We ran r2SCAN on A15 Mo3Si [Pm-3n] and found that its shear modulus is 140 GPa and its Young's modulus is 357 GPa. In experiments on it, the Young's modulus is 295 GPa (A15).
We ran r2SCAN+rVV10 on Cs2ZrW3O12 [#5] and found that its density is 6.40 g/cm³, its energy above competing phases is -9 meV/atom and its cohesive energy is 6.39 eV/atom.
When B2 IrAl(221) surface is calculated with r2SCAN, the work function is 4.8 eV.
When Na5YO4 [#61] (temperature: 300) is calculated with r2SCAN, the lattice thermal conductivity along c at 300 K by the Boltzmann equation in r2SCAN is 2.46 W/(m K).
We ran HSE06 on PbGeTe2 [#6] (temperature: 300) and found that its lattice thermal conductivity along c at 300 K by the Boltzmann equation in HSE06 is 1.06 W/(m K).
When HfGeH [#12] is calculated with r2SCAN, quasi-harmonic to first order, the mean linear thermal expansion at 300 K by r2SCAN is 8.5 10⁻⁶/K, the mean linear thermal expansion from 300 to 1000 K by r2SCAN is 9.5 10⁻⁶/K, the mean Grüneisen parameter at 300 K by r2SCAN is 1.37 and the thermal pressure coefficient at 300 K by r2SCAN is 2.84 MPa/K.
We ran HSE06 on LaHfSbO6 [#149] and found that its formation energy is -2.8 eV/atom.
When testibiopalladite (PdSbTe) is calculated with PBEsol, the formation energy is -0.4 eV/atom.
We ran r2SCAN+rVV10 on CuPt-ordered Ga2AsP(01-15) surface (remark: may be polar) and found that its surface energy is 1.2 J/m2.
We ran HSE06 on Hg2Zn2TeSe3 [#5] and found that its calculated band gap is 0.9 eV.
When Zn3TeS2 [#9] is calculated with Boltzmann equation in r2SCAN, the share of the lattice thermal conductivity that is tunnelling between modes at 300 K by the Boltzmann equation in r2SCAN is 1.07 %, the ratio of the best direction's lattice thermal conductivity to the worst's at 300 K by the Boltzmann equation in r2SCAN is 1.18, the lattice thermal conductivity in its worst direction at 300 K by the Boltzmann equation in r2SCAN is 12.56 W/(m K), the mean width of the phonons, as a share of their frequency, at 300 K by the Boltzmann equation in r2SCAN is 1.69 % and the mean lattice thermal conductivity in r2SCAN at 300 K is 13.6 W/(m K).
We ran Slack's formula on r2SCAN's elastic constants on ordered inverse spinel zinc orthotitanate and found that its lattice thermal conductivity at 300 K by Slack's formula is 2.96 W/(m K).
When Na2Mn3O7(1-10) surface [#2] is calculated with r2SCAN, the ionization energy is 3.1 eV.
We ran Boltzmann equation in r2SCAN on wurtzite-stannite copper cadmium germanium sulfide [#31] and found that its mean lattice thermal conductivity at 300 K by the Boltzmann equation in r2SCAN is 4.46 W/(m K), its lattice thermal conductivity in its worst direction at 300 K by the Boltzmann equation in r2SCAN is 3.78 W/(m K), its ratio of the best direction's lattice thermal conductivity to the worst's at 300 K by the Boltzmann equation in r2SCAN is 1.29, its mean width of the phonons, as a share of their frequency, at 300 K by the Boltzmann equation in r2SCAN is 2.71 % and its share of the lattice thermal conductivity that is tunnelling between modes at 300 K by the Boltzmann equation in r2SCAN is 2.77 %.
We ran r2SCAN on RaGeO3 [#166] and found that its density is 8.38 g/cm³, its energy above competing phases is 114 meV/atom and its cohesive energy is 5.10 eV/atom.
When α-zinc metaphosphate is calculated with r2SCAN, the highest vibration at Γ, without the longitudinal shift is 1263 cm⁻¹, the share of the strongest infrared line between 770 and 1250 cm⁻¹ in the strength of all is 23 %, the strength of the strongest infrared line between 770 and 1250 cm⁻¹ is 1510 km/mol per formula unit, the strength per volume of all the infrared lines between 770 and 1250 cm⁻¹ is 28.56 km/mol per Å³ and the strongest infrared line between 770 and 1250 cm⁻¹ is 890 cm⁻¹.